Simulation summary

Q: What does r2SCAN give for β-N4Si3?
A: The mean Bader charge (Si) is 3.21 e and the mean Bader charge (N) is -2.41 e.

Q: What does r²SCAN+rVV10 give for SrBiSb2 [P4/mmm]?
A: The elastic constant (C11) is 61.2 GPa, the elastic constant (C12) is 40.5 GPa, the elastic constant (C13) is 47.3 GPa, the elastic constant (C33) is 66.9 GPa, the elastic constant (C44) is 25.8 GPa and the elastic constant (C66) is 7.9 GPa.

Task: estimate the r2SCAN result for La2MgIr2 [P4/mbm].
Answer: interband ε2 (3 eV) 16 and interband ε2 (5 eV) 7.9

Q: What does r²SCAN+rVV10 give for AuCa2Sb [Amm2]?
A: The colour CIELAB (L*) is 71, the colour CIELAB (a*) is -3, the colour CIELAB (b*) is 2 and the colour CIELAB (C*) is 4.